DFT results

monoclinic HfO2 [P21/c], Ta_{Hf}–La_{Hf} pair, charge -1, spin 1/2, about C1 symmetry, nucleus: Ta with 7 O at 1.98 to 2.25 Å, part of the defect and with the most spin
functional: HSE06
remark: transition-metal guests' couplings missed their lab check; much of the isotropic part may be the PAW potential's error; the PAW potential made test molecules' isotropic parts too large; the orbital term is left out, and may be large; the isotropic part lacks core polarization; in a test radical the isotropic part was over 25% off the all-electron value
¹⁸¹Ta hyperfine matrix eigenvalue with the smallest absolute value: -344 MHz
¹⁸¹Ta principal hyperfine constant of second-largest magnitude: -430 MHz
largest-magnitude principal value of A(¹⁸¹Ta): -599 MHz

monoclinic ZrO2, Ta_{Zr}–Ca_{Zr} pair, charge -2, spin 1/2, about C1 symmetry, nucleus: Ta with 7 O at 1.97 to 2.25 Å, part of the defect and with the most spin
functional: HSE06
remark: transition-metal guests' couplings missed their lab check; much of the isotropic part may be the PAW potential's error; the PAW potential made test molecules' isotropic parts too large; the orbital term is left out, and may be large; the isotropic part lacks core polarization; in a test radical the isotropic part was over 25% off the all-electron value
¹⁸¹Ta hyperfine matrix eigenvalue with the smallest absolute value: -330 MHz
¹⁸¹Ta principal hyperfine constant of second-largest magnitude: -399 MHz
largest-magnitude principal value of A(¹⁸¹Ta): -566 MHz